Simulation summary

4H-SiC [P63mc], Ti on Si's site next to interstitial C, 4H polytype, charge -1, spin 1/2, on the quasi-cubic site of Si, about Cs symmetry, nucleus: Si with 4 C at 1.71 to 1.87 Å, 1.71 Å from the atom with the most spin | DFT-HSE06 (remark: the isotropic part lacks core polarization) | smallest-magnitude principal value of the ²⁹Si hyperfine tensor: 24.3 MHz | ²⁹Si A-tensor principal component of second-largest magnitude: 24.4 MHz | largest-magnitude principal value of the ²⁹Si hyperfine tensor: 26.3 MHz
silicon (Si), Zn-Na pair (Zn_Si–Na_i), charge 0, spin 1/2, about Cs symmetry, nucleus: Si with 4 Si at 2.35 to 2.36 Å, 6.05 Å from the atom with the most spin | DFT-HSE06 (remark: probably depends on the cell's size; the isotropic part lacks core polarization) | smallest-magnitude principal value of the ²⁹Si hyperfine tensor: -2.79 MHz | ²⁹Si A-tensor principal component of second-largest magnitude: -3.07 MHz | largest-magnitude principal value of the ²⁹Si hyperfine tensor: -13.6 MHz